First-principles data

1. otherwise hydrogen-terminated Si(110) surface, reaction SiH3CH3(g) → SiH2CH3* + H* (dissociative adsorption) at two top atoms that surface each other across a trough (bare Si and bare Si), 1.25 nm² cell: rev-vdW-DF2//r2SCAN+rVV10 (remark: r2SCAN+rVV10 missed its lab check on barriers) activation barrier (from the adsorbed state) 0.04 eV, transition-state energy (relative to the separated reactants) -0.37 eV, reverse barrier 2.02 eV, overall barrier (largest rise from any state to a later one) 0.04 eV
2. a-SiO2 with an OH site density of 4.1 sites/nm², reaction O-H* + Mo(NtBu)2(NMe2)2 → O-Mo(NtBu)(NHtBu)(NMe2)2* (Mo(NtBu)2(NMe2)2 = bis(tert-butylimido)bis(dimethylamido)molybdenum), 1.45 nm² cell: r2SCAN+rVV10 (remark: this method missed its lab check on barriers; a lower path may exist; one patch of a glass that a learned potential made; the adsorbed and transition states count from slightly different forms of the surface; the reference surface relaxed to a lower form; the slab has a lower form) activation barrier (from the adsorbed state) 0.07 eV